HfMoN2 (Pnnm), (100) surface, 7.5 Å film
functional: LDA
remark: doubtful: it includes the strain energy of another functional's geometry
surface energy: 2.66 J/m^2

GaAlAs2 (P3m1), (11-20) surface, 8.0 Å film
functional: PET-OMat-S (machine-learned potential)
surface energy: 0.56 J/m^2

WMoGe2Si2 (Cmmm, orthorhombic), (0 1 0) face, film thickness 16.2 Å
functional: BLYP
remark: doubtful: it includes the strain energy of another functional's geometry
surface energy: 0.80 J/m^2

Th2S3-type titanium sesquioxide, (0 0 1) face, film thickness 12.3 Å
functional: SevenNet-l3i5 (machine-learned potential)
surface energy: 1.57 J/m^2

CoPdSi2 (P21, monoclinic), (0 0 1) face, film thickness 9.2 Å
functional: r²SCAN
remark: doubtful: it includes the strain energy of another functional's geometry
surface energy: 1.27 J/m^2

Zr (Fm-3m), (001) surface, 4.5 Å film
functional: MS2
remark: doubtful: it includes the strain energy of another functional's geometry
surface energy: 1.46 J/m^2
experiment: Zr (α (hcp), P63/mmc): mean surface energy = 1.9 J/m²

PbBi (Fm-3m, cubic), (0 0 1) face, film thickness 16.0 Å
functional: LDA
remark: doubtful: it includes the strain energy of another functional's geometry
surface energy: 0.40 J/m^2

HfSiO4 (hafnium orthosilicate) (Cmmm, orthorhombic), (0 1 0) face, film thickness 9.8 Å
functional: PET-OMAD-S (machine-learned potential)
surface energy: 1.55 J/m^2

TiN (titanium mononitride), (0 0 1) face, film thickness 6.3 Å
functional: PET-OMat-S (machine-learned potential)
surface energy: 1.09 J/m^2

YNbO4 (yttrium niobate) (P2/c, monoclinic), (0 0 1) face, film thickness 7.9 Å
functional: PBEsol
remark: doubtful: the cells may differ in a second way, such as a distortion that only some of them made, so their differences needn't come from the stated change
surface energy: 0.98 J/m^2

cubic SrF2 (Fm-3m), (110) surface, 6.1 Å film
functional: SevenNet-0 (machine-learned potential)
surface energy: 0.64 J/m^2
experiment: SrF2 (fluorite, Fm-3m): surface energy = 0.42 J/m² (controlled cleavage)

MgCdZnO3 (P3m1, trigonal), (11-20) face, film thickness 6.7 Å
functional: vdW-DF-C09
remark: doubtful: it includes the strain energy of another functional's geometry
surface energy: 1.26 J/m^2

TiGeSi (F222, orthorhombic), (1 1 0) face, film thickness 8.5 Å
functional: PBE
surface energy: 1.84 J/m^2

In5As2Sb3 (R3m), (11-20) surface, 4.5 Å film
functional: PET-OMat-S (machine-learned potential)
surface energy: 0.31 J/m^2

matlockite-type barium hydride chloride, (1 0 0) face, film thickness 8.8 Å
functional: PBE
surface energy: 0.39 J/m^2

CaLi2 (I4/mmm, tetragonal), (1 0 0) face, film thickness 13.3 Å
functional: PBE
remark: doubtful: it includes the strain energy of another functional's geometry
surface energy: 0.50 J/m^2

C14 Mg2Y (P63/mmc, hexagonal), (10-10) face, film thickness 5.2 Å
functional: r²SCAN
remark: doubtful: it includes the strain energy of another functional's geometry
surface energy: 0.99 J/m^2

Li2HOI (Pnma), (001) surface, 13.0 Å film
functional: MACE-MPA-0 (machine-learned potential)
surface energy: 0.21 J/m^2

In5P4As (Imm2), (100) surface, 6.4 Å film
functional: MACE-MPA-0+D3(BJ) (machine-learned potential)
surface energy: 0.75 J/m^2

MgHg2STe2 (P3m1), (11-20) surface, 6.7 Å film
functional: PBEsol+D3(BJ)
remark: doubtful: it includes the strain energy of another functional's geometry
surface energy: 0.49 J/m^2

Ca2MgPdZn (Imm2, orthorhombic), (1 0 0) face, film thickness 4.4 Å
functional: PBEsol
surface energy: 0.79 J/m^2

TaNbC2 (P-6m2, hexagonal), (11-20) face, film thickness 9.1 Å
functional: RPBE
remark: doubtful: it includes the strain energy of another functional's geometry
surface energy: 2.30 J/m^2

zinc blende indium bismuthide, (1 1 0) face, film thickness 14.5 Å
functional: SevenNet-0 (machine-learned potential)
surface energy: 0.30 J/m^2

hcp platinum (P63/mmc, hexagonal), (10-10) face, film thickness 9.6 Å
functional: PBE
surface energy: 1.08 J/m^2
experiment: Pt (Fm-3m): mean surface energy = 2.28 J/m² (solid at melting point)